Simulation summary

Au8Mo3W in Imm2, No. 44 / r2SCAN / DOS within ~0.4 eV of E_F 0.759 states/eV per atom / energy of mixing ΔE_mix (reference states: MoAu2 and WAu2, both in space group Cmcm) -1.023 meV/atom